Calculated properties

α-cristobalite SiO2(101) with 4.9 single silanols per nm², reaction O-H* + SiMe2(OMe)2 → O-SiMe2(OMe)* + MeOH (first ligand exchange), 1.63 nm² cell | r2SCAN+rVV10 (remark: charges from the smooth valence density) | transition-state Bader charge of the reacting silicon atom 3.00 e